{"formula": "Br2 H1 K1", "sg": "I4/mcm", "xc": "r²SCAN+rVV10", "net magnetic moment [μB/atom]": 0.00}
{"formula": "Cu2 Hf1 Mn1 S4", "sg": "Pm", "xc": "r²SCAN+rVV10", "calculated least direct gap [eV]": 0.91}
{"formula": "zincite (zinc monoxide)", "xc": "r²SCAN, for one domain at 0 K", "size of the longitudinal piezoelectric coefficient d along c [pC/N]": 11.9}
{"formula": "HgVO3", "sg": "P-1", "xc": "r²SCAN+rVV10", "energy above competing phases [meV/atom]": -22}
{"formula": "Cs1 Nb1 S3", "sg": "Cmc21", "xc": "HSE06", "calculated least direct gap [eV]": 1.36}
{"formula": "Rh3 Tc1", "sg": "R-3m", "xc": "a learned potential", "cost of the cheapest exchange of two atoms by a learned potential, in cells that it relaxed and DFT didn't [eV]": -0.17, "height of the lowest other order in the smallest cells, or in any if it lies clearly below the crystal, by a learned potential, in cells that it relaxed and DFT didn't [meV per atom]": 10}
{"formula": "Bi5 Cu1 S8", "sg": "C2/m", "xc": "r²SCAN+rVV10", "density [g/cm³]": 6.69, "energy above competing phases [meV/atom]": 22, "cohesive energy [eV/atom]": 3.37}
{"formula": "As1 Ba1 Mg1 Sb1", "sg": "I4/mmm", "xc": "r²SCAN+rVV10", "least plasma energy over polarisations [eV]": 0.11, "share of sunlight that a flat surface absorbs [%]": 55, "plasmonic quality −ε1/ε2 at 555 nm": 0.00, "reflectance at 555 nm [%]": 21, "transmittance of daylight through a film 10 nm thick [%]": 70, "contrast of the reflectance between polarisations at 555 nm [points]": 14}
{"formula": "Ba2NH (barium hydride nitride)", "sg": "R-3m", "xc": "r²SCAN+rVV10", "formation energy [eV/atom]": -0.72}
{"formula": "ThNiIn", "sg": "P-62m", "xc": "r2SCAN", "formation energy [eV/atom]": -0.52}
{"formula": "In1 S2 Y1", "sg": "R-3m", "xc": "HSE06", "calculated least direct gap [eV]": 2.62}
{"formula": "O3 Pr1 Y1", "sg": "Pnma", "xc": "r2SCAN", "density [g/cm³]": 6.12, "energy above competing phases [meV/atom]": 26}
{"formula": "Rb3Cl2", "sg": "R-3m", "xc": "rev-vdW-DF2", "density [g/cm³]": 2.43, "energy above competing phases [meV/atom]": 37, "states at Fermi level [per eV per atom]": 0.19}
{"formula": "BaAl2O4 (barium aluminum oxide)", "sg": "I-4", "xc": "r2SCAN", "static dielectric constant": 8.4}
{"formula": "ZnTe", "sg": "P42/mnm", "xc": "r²SCAN+rVV10 with independent particles and r²SCAN+rVV10's gap", "electronic permittivity by independent particles": 7.67, "spread of the onset of absorption between polarisations [eV]": 0.07, "experiment": "ZnTe (F-43m): electronic permittivity = 7.3 (optical dielectric constant)"}
{"formula": "Ge1 Ir3 P2 Sc3", "sg": "P-62m", "xc": "r2SCAN", "resistivity at 300 K of a square wire 8 nm wide in r2SCAN [μΩ cm]": 18.1}